Within HSE06 hybrid DFT, CuSnBiSe3 (space group P21/m) is found to have a calculated band-gap energy of 1.25 eV.

Within HSE06 hybrid DFT, delta-Pd2Al3 (space group P-3m1) (remark: doubtful: it includes the strain energy of another functional's geometry) is found to have a formation energy from the elements of -0.93 eV/atom.

The neutral La vacancy in LaPd$_6$In (space group P4/mmm) (32-atom cell, chemical potentials of the pure elements) was studied in DFT (PBEsol), where its energy of formation equals 5.46 eV.

Within r²SCAN+rVV10, a (10-10)-oriented surface of TiCoSn (space group P6$_3$/mmc) (11.4 Å slab) is found to have an electronic DOS in a window of about ±0.2 eV centered on the Fermi energy of 1.038 states/eV per atom.